## elemental silicon (Si), Cr$_{\mathrm{i}}$-Ge$_{\mathrm{Si}}$ pair, charge +1, spin 5/2, about C2v symmetry, nucleus: Si with 4 Si at 2.33 to 2.35 Å, 4.82 Å from the atom with the most spin, mean of 2 alike
r²SCAN on HSE06 geometries results
net spin on the atom (in its Voronoi cell): 0.012 electrons

## α-quartz silicon(IV) oxide, N$_{\mathrm{O}}$-Ga$_{\mathrm{Si}}$ pair, charge 0, spin 1, about C1 symmetry, nucleus: Si with 3 O at 1.59 Å and 1 N at 1.77 Å, 1.77 Å from the atom with the most spin
HSE06 results
net spin on the atom (in its Voronoi cell): 0.009 electrons
net s spin on the atom (in its PAW sphere): -0.006 electrons
net p spin on the atom (in its PAW sphere): -0.011 electrons
net d spin on the atom (in its PAW sphere): 0.007 electrons

## 4H-SiC [P63mc], Cl on C's site next to a vacancy of Si, 4H polytype, charge 0, spin 1/2, on the hexagonal site of C and the quasi-cubic site of Si, about C1 symmetry, nucleus: Si with 4 C at 1.84 to 1.90 Å, 1.84 Å from the atom with the most spin, the higher in isotropic coupling's size of 2 such
HSE06 results
net spin on the atom (in its Voronoi cell): 0.003 electrons
net s spin on the atom (in its PAW sphere): -0.003 electrons
net p spin on the atom (in its PAW sphere): -0.009 electrons
net d spin on the atom (in its PAW sphere): 0.009 electrons

## monoclinic hafnium(IV) oxide, Si$_{\mathrm{Hf}}$, charge +1, spin 1/2, about C1 symmetry, nucleus: Si with 5 O at 1.71 to 1.88 Å, part of the defect, 2.76 Å from the atom with the most spin
HSE06 results
net spin on the atom (in its Voronoi cell): -0.007 electrons
net s spin on the atom (in its PAW sphere): -0.002 electrons
net p spin on the atom (in its PAW sphere): -0.004 electrons
net d spin on the atom (in its PAW sphere): -0.001 electrons

## β-trisilicon tetranitride [P6$_3$/m], Cr$_{\mathrm{Si}}$, charge -2, spin 2, about Cs symmetry, nucleus: Cr with 4 N at 1.94 to 2.00 Å, part of the defect and with the most spin
r²SCAN on HSE06 geometries results
net spin on the atom (in its Voronoi cell): 3.421 electrons